{"compound": "B–O cleavage of [B(OH)F2-OSiH3]⁻(aq) by HF2⁻(aq) (borosilicate glass cluster model)", "system": "dissociative route in 1 M etchant with 3 extra explicit solvent waters", "method": "LC-ωPBE-D3(BJ)/SMD//B3LYP-D4", "remark": "this method missed its lab check; in ωB97M-V/SMD it lies below a neighboring minimum, so is no barrier from that side; continuum solvation is poor at so high a charge", "Gibbs energy of the first transition state relative to the separated reactants (B-O breaks and H transfer, 25 °C) [kJ/mol]": 95.4}
{"compound": "gas-phase dissociative ionization e⁻ + TiCl2(OMe)2 → TiCl(OMe)2⁺ + Cl + 2 e⁻", "method": "r2SCAN-D4//ωB97X-D3(BJ)", "remark": "not checked against measurements", "thermochemical threshold energy at 0 K [eV]": 11.52}
{"compound": "HfO2/SiO2 on Si(001) (model 2)", "system": "Hf atom (bonded to 6 O at 1.99 to 2.15 Å; 4.2 Å into the amorphous HfO2 from the SiO2/HfO2 interface nearest the channel's upper face) in a stack", "method": "r2SCAN ΔSCF on HSE06 geometries", "remark": "atoms' shifts narrowly missed their lab check; one small model of the interface; a final state kept from drawing electrons into an empty level; the frozen core made Hf's shifts 21% too large in test molecules", "core-level Hf 4f binding-energy shift (relative to the mean line inside the amorphous HfO2) [eV]": -0.25}
{"compound": "amorphous In-Ga-Zn oxide (In:Ga:Zn = 1:1:2)", "system": "In atom (bonded to 5 O; to 6 O without the defect; 2.45 Å from the defect) at an O vacancy (charge +2; the missing O was bonded to 1 In, 1 Ga and 2 Zn; nearest metals Zn at 2.4 Å, In at 2.5 Å, Zn at 2.7 Å, Zn at 2.9 Å and Ga at 3.0 Å)", "method": "r2SCAN", "remark": "such values missed their lab check, which had only other elements; a learned potential made the glass; includes a lasting rearrangement of the glass; the sign means little, as η is near 1", "quadrupole coupling C_Q of ¹¹⁵In [MHz]": -268, "field-gradient asymmetry η": 0.92}
{"compound": "Q³ α-cristobalite SiO2(101) surface (4.9 SiOH nm⁻²)", "system": "band of the wag of CH2 bonded to two C (one mode per cell) at the reacting site after the step O-H* + Si(nPr)(OMe)3 → O-Si(nPr)(OMe)2* + MeOH, computational cell 1.6 nm² in area", "method": "PBEsol", "remark": "not checked against measurements; the product may have lower forms", "infrared intensity (per cell, field normal to the surface) [km/mol]": 0.2}
{"compound": "vapor-phase conversion of SiHCl3 and Si2H6 into SiH2Cl2 and SiH3SiH2Cl by exchange of ligands", "method": "transition-state theory with Eckart tunneling on PBE0-D3(BJ)//ωB97X-D3(BJ)", "remark": "not checked against measurements", "log10 of the rate constant in cm³ molecule⁻¹ s⁻¹ (100 °C, high-pressure limit)": -37.3, "log10 of the rate constant in cm³ molecule⁻¹ s⁻¹ (200 °C, high-pressure limit)": -32.4, "log10 of the rate constant in cm³ molecule⁻¹ s⁻¹ (300 °C, high-pressure limit)": -29.1, "log10 of the rate constant in cm³ molecule⁻¹ s⁻¹ (400 °C, high-pressure limit)": -26.8}
{"compound": "a (110) superlattice of rutile TiO2 and HfO2", "system": "1 and 1 cation planes in turn, stress-free, space group Pm, the ideal rutile cell's axes a ≤ b, single domain at 0 K and fixed strain", "method": "PBEsol", "remark": "the same calculation in r2SCAN+rVV10 missed its lab check; the cell is polar, so this may be a frozen ferroelectric's response; undoped rutile TiO2 comes out much too soft", "lowest principal static permittivity": 27.2, "middle principal static permittivity": 45.7, "highest principal static permittivity": 134}
{"compound": "bare W(110) slab", "system": "reaction Hf(NMe2)4 → Hf(NMe2)3* + NMe2* (Hf(NMe2)4 = tetrakis(dimethylamido)hafnium) at a full inhibitor layer of 1-hexyne (bound by BuCCH → C6H9* + ½ H2; 5.4 per nm²), less one molecule per cell,, 10 Pa gas pressure, 1.48 nm² cell", "method": "transition-state theory on optB88-vdW//r2SCAN+rVV10", "remark": "not checked against measurements; from a constrained structure, not a true saddle; with estimated vibrations", "log10 of the rate constant of the reaction from the adsorbed state in s⁻¹ (250 °C)": -36.4}
{"compound": "amorphous Ta2O5 with 4.7 OH per nm²", "system": "reaction O-H* + MoOCl4 → O-MoOCl3* + HCl, 1.27 nm² cell", "method": "optB88-vdW//r2SCAN+rVV10", "remark": "not checked against measurements; one patch of a glass that a learned potential made; other bonds change too; the slab has a lower form", "reaction energy (from the separated reactants to the adsorbed products) [eV]": -1.93, "reaction energy (from the separated reactants to the separated products) [eV]": -1.44, "desorption energy of the gaseous product [eV]": 0.50}
{"compound": "gas-phase ion-pair formation e⁻ + GeMe2(OMe)2 → GeMe(OMe)2⁺ + CH3⁻ + e⁻", "method": "B2GP-PLYP-D3(BJ)//ωB97X-D3(BJ)", "remark": "not checked against measurements", "thermochemical threshold energy at 0 K [eV]": 9.96}
{"compound": "cobalt at the Σ13 (320)[001] symmetric tilt boundary of face-centered cubic Cu", "system": "solute coverage of one atom per 0.69 nm²", "method": "RPBE", "remark": "only its sign in r2SCAN was checked against measurements", "Rice-Wang change in the work of separation per solute atom (negative if embrittling) (solute at its most stable site on either fracture surface) [eV]": -0.17}
{"compound": "silicon (100) surface in the 2×1 reconstruction with one hydrogen atom at each end of every dimer", "system": "etch step (*Si)2(*SiH)SiH + H2O2(g) → (*Si)2SiH(OH) + *SiH(OH) (H2O2 breaking the Si-Si dimer bond; biaxially strained by +2%), simulation box with 1.23 nm² in-plane area", "method": "r2SCAN+rVV10", "remark": "its k-points omit Γ, so the gap may be too wide", "highest occupied level of the slab (before the step, relative to vacuum) [eV]": -5.44, "lowest unoccupied level of the slab (before the step, relative to vacuum) [eV]": -3.79, "highest occupied level of the slab (after the step, with any gaseous product gone, relative to vacuum) [eV]": -5.31, "lowest unoccupied level of the slab (after the step, with any gaseous product gone, relative to vacuum) [eV]": -3.68}
{"compound": "polar orthorhombic (Pca21) HfO2 with La on 6.25% of the cation sites and compensating vacancies on 1.56% of the O sites", "system": "(111) film at 0% biaxial strain, one quasi-random Hf30La2O63 cell", "method": "PBEsol", "remark": "not checked against measurements", "lattice constant a [Å]": 5.255, "lattice constant b [Å]": 5.045, "lattice constant c [Å]": 5.093}
{"compound": "hydroxylated rutile SnO2(110), with 4.7 terminal OH and 4.7 bridging OH per nm²", "system": "reaction OH* + BuSH → SBu* + H2O (BuSH = butanethiol), 1.29 nm² of surface per supercell", "method": "optB88-vdW//r2SCAN+rVV10", "remark": "not checked against measurements; sensitive to the slab's thickness", "reaction energy (from the separated reactants to the adsorbed products) [eV]": -0.82, "reaction energy (from the separated reactants to the separated products) [eV]": -0.26, "desorption energy of the gaseous product [eV]": 0.56}
{"compound": "an isolated pair of neutral As and Tc atoms", "system": "lowest electronic state found", "method": "scalar-relativistic r2SCAN", "energy of the next electron configuration found above the lowest (0.3 Å apart) [eV]": 0.88, "energy of the next electron configuration found above the lowest (0.4 Å apart) [eV]": 0.95, "energy of the next electron configuration found above the lowest (0.45 Å apart) [eV]": 0.33, "energy of the next electron configuration found above the lowest (0.5 Å apart) [eV]": 0.40, "energy of the next electron configuration found above the lowest (0.6 Å apart) [eV]": 0.97, "energy of the next electron configuration found above the lowest (0.8 Å apart) [eV]": 0.71}
{"compound": "CoSi(100) surface reaction SiH3N(C(CH3)(NCH(CH3)2))(CH(CH3)2) → SiH2N(C(CH3)(NCH(CH3)2))(CH(CH3)2) + H (Co/Si termination, all species adsorbed)", "method": "harmonic transition-state theory on RPBE//rev-vdW-DF2", "remark": "it probably has a faster way to split", "log10 of the forward rate constant in s⁻¹ (200 °C)": 11.0, "log10 of the forward rate constant in s⁻¹ (300 °C)": 11.5, "log10 of the forward rate constant in s⁻¹ (400 °C)": 11.8, "log10 of the backward rate constant in s⁻¹ (300 °C, per site at unit coverages)": 9.4, "log10 of the reaction probability per collision from the gas (300 °C)": -7.0}
{"compound": "hydroxyl-covered wurtzite-type ZnO(0001) bearing 5.6 bridge-bonded OH groups per square nanometer", "system": "Al atom (in AlCl2; bonded to 2 Cl, and to 2 O of the surface) of the adsorbed product of the step O-H* + AlCl3 → O-AlCl2* + HCl, surface concentration Γ = 0.92 nm⁻²", "method": "HSE06 ΔSCF on r2SCAN+rVV10 geometries", "remark": "its lab check passed, but had no case like this; the slab has an unscreened polarization field; the slab's own field lowers the top's lines by roughly 0.2 eV against the substrate's; its calibration, in a metal, may not carry over; the product may have lower forms", "core-level Al 2p3/2 binding energy (from the vacuum level of the adsorbate-free surface, calibrated to one measured line) [eV]": 77.43}
{"compound": "an O vacancy near the interface of nitrided SiO2 on the polar faces of 4H-SiC", "system": "3.9 Å into the amorphous SiO2 from interface 1, the Si face, (0001), of 4H-SiC against nitrided SiO2, at a site bonded to 2 Si", "method": "HSE06", "remark": "one site in one model; one charge is only metastable; this method missed its lab check", "transition level above valence band of 4H-SiC (+1/0) [eV]": -0.04, "transition level below conduction band of 4H-SiC (+1/0) [eV]": 3.17, "transition level above valence band of amorphous SiO2 (+1/0) [eV]": 2.48, "transition level below conduction band of amorphous SiO2 (+1/0) [eV]": 4.99, "transition level above valence band of 4H-SiC (0/-1) [eV]": 3.43, "transition level below conduction band of 4H-SiC (0/-1) [eV]": -0.29}
{"compound": "alpha-Al2O3", "space_group": "R-3c", "system": "Cu_Al defect, charge state -2", "method": "r2SCAN", "remark": "such values missed their lab check, which had only other elements", "initial-state Al 2p binding-energy shift from the perfect crystal (mean over 3 atoms 2.9 Å from the defect's centre) [eV]": -0.97, "initial-state Al 2p binding-energy shift from the perfect crystal (one atom 3.0 Å from the defect's centre, the lower in value of 2 sorts there) [eV]": -1.30, "initial-state Al 2p binding-energy shift from the perfect crystal (mean over 3 atoms 3.0 Å from the defect's centre, the higher in value of 2 sorts there) [eV]": -0.82}
{"compound": "dual cation-doped m-Hf0.5Zr0.5O2 (P21/c) with Y on 6.25% and Sc on 6.25% of cation sites and charge-compensating vacancies on 3.12% of O sites", "system": "0 GPa, Hf14Zr14Y2Sc2O62 quasirandom supercell, single configuration", "method": "r2SCAN+rVV10", "effective coordination number of Sc": 6.0, "mean bond length of Sc [Å]": 2.133, "effective coordination number of O": 3.4, "mean bond length of O [Å]": 2.133}
{"compound": "MoI2* → MoI* + I* on the Si-terminated Mo3Si(110) surface", "method": "r2SCAN+rVV10//rev-vdW-DF2", "remark": "the same calculation in rev-vdW-DF2 missed its lab check", "activation barrier from the adsorbed reactant [eV]": 0.54}
{"compound": "reaction Ir(acac)3* → Ir(CH3C(O)CC(CH3)O)(acac)2* + H* on Ir(111) precovered with 15.5 Si per nm²", "system": "1.61 nm² cell, acac: acetylacetonate", "method": "r2SCAN+rVV10//rev-vdW-DF2", "remark": "the same calculation in rev-vdW-DF2 missed its lab check on clean surfaces' barriers; an adsorbed state may be short-lived", "reverse activation barrier from the separately adsorbed products [eV]": 3.11}
{"compound": "near-interfacial V_O defect with one N atom added, a-SiO2 on a-InGaZnO4", "system": "1.2 Å into the a-InGaZnO4 from interface 2", "method": "HSE06", "remark": "one site in one model; includes a wider rearrangement of the stack; a lower structure may be missing; not checked against measurements", "passivation reaction energy (negative if exothermic) exchanging atoms with N2 molecules (Fermi level at mid-gap of amorphous InGaZnO4) [eV]": 2.87, "passivation reaction energy (negative if exothermic) from NH3, releasing 3/2 H2 (Fermi level at mid-gap of amorphous InGaZnO4) [eV]": 3.98}
{"compound": "ZnInGaO4", "space_group": "R3m", "system": "As_In defect, ordered structural model, uncharged defects at 1 × 10²⁶ m⁻³, orientation-averaged", "method": "HSE06 (partly with r2SCAN force constants) + T-matrix and Boltzmann transport", "remark": "the same calculation in r2SCAN missed its lab check; the real, disordered material conducts heat much less well", "lattice thermal conductivity at 300 K (free paths limited by boundaries to 20 nm) [W/(m K)]": 5.15, "lattice thermal conductivity at 300 K (free paths limited by boundaries to 100 nm) [W/(m K)]": 8.78, "lattice thermal conductivity at 300 K (free paths limited by boundaries to 1000 nm) [W/(m K)]": 14.8}
{"compound": "WOI3", "space_group": "Pnnm", "method": "rev-vdW-DF2", "remark": "open d shells are described poorly without a U", "highest phonon frequency, without LO-TO splitting [cm-1]": 841, "zero-point energy [eV/atom]": 0.031, "vibrational entropy at 298 K per mole of formula units [J/(mol K)]": 201.2}
{"compound": "one potassium atom on an unsupported, defect-free monolayer of 1H-MoTe2", "method": "HSE06+rVV10 on r2SCAN+rVV10 geometries", "remark": "not checked against measurements", "barrier to pass through the sheet from where it lands [eV]": 5.15}
{"compound": "isolated neutral Os–Au atom pair", "system": "head-on impact, CM-frame energies, lowest electronic state obtained", "method": "scalar-relativistic LDA", "remark": "not checked against measurements; lacks spin-orbit coupling, which matters here", "distance of closest approach (at 1 eV) [Å]": 1.913, "distance of closest approach (at 3 eV) [Å]": 1.844, "distance of closest approach (at 10 eV) [Å]": 1.691, "distance of closest approach (at 30 eV) [Å]": 1.492, "distance of closest approach (at 100 eV) [Å]": 1.243}
{"compound": "wurtzite ZnO with Li on 16.7% of the cation sites and In on 16.7% of the cation sites", "system": "stress-free, one quasi-random Zn32Li8In8O48 cell", "method": "r2SCAN+rVV10", "mean Born effective charge of Zn (perpendicular to c) [e]": 2.07, "mean Born effective charge of Zn (along c) [e]": 2.10, "mean Born effective charge of Li (perpendicular to c) [e]": 1.03, "mean Born effective charge of Li (along c) [e]": 1.05, "mean Born effective charge of In (perpendicular to c) [e]": 2.90, "mean Born effective charge of In (along c) [e]": 3.20}
{"compound": "H-occupied O vacancy in amorphous In-Hf oxide with In:Hf = 5:1", "system": "charge -1, H coordinated by 2 In (1.82 Å, 2.38 Å), nearest-neighbour O of H at 2.39 Å", "method": "r2SCAN", "remark": "a learned potential made the glass; this method's wavenumbers just missed their lab check", "highest harmonic wavenumber of H [cm-1]": 1386, "Bader charge of H [e]": -0.45}
{"compound": "isolated neutral Mn–Co atom pair", "system": "unrestricted formalism, lowest electronic state obtained", "method": "scalar-relativistic LDA", "remark": "unlike r2SCAN's", "net number of unpaired spins (0.25 Å apart)": 2, "net number of unpaired spins (1.2 Å apart)": 0.00, "net number of unpaired spins (1.3 Å apart)": 0.00, "net number of unpaired spins (1.8 Å apart)": 4}
{"compound": "gas-phase reaction HfCp2Me2 + NH3 → HfCp2Me(NH2) + CH4", "method": "ωB97M-V//PBE0-D3(BJ)", "remark": "not checked against measurements", "reaction enthalpy at 298 K [kJ/mol]": -105.0, "Gibbs energy of reaction at 298 K and 1 bar [kJ/mol]": -101, "Gibbs energy of reaction at 500 K and 1 bar [kJ/mol]": -99, "Gibbs energy of reaction at 700 K and 1 bar [kJ/mol]": -96}
{"compound": "wurtzite AlN", "space_group": "P63mc", "system": "C on N's site, charge +2, spin 1/2, about Cs symmetry, nucleus: N with 4 Al at 1.84 to 1.91 Å, 3.16 Å from the atom with the most spin, mean of 2 alike", "method": "r2SCAN on HSE06 geometries", "remark": "this charge is never the stable one; the ground state is unsure; the sign means little, as η is near 1", "quadrupole coupling eQVzz/h of ¹⁴N [MHz]": -0.38}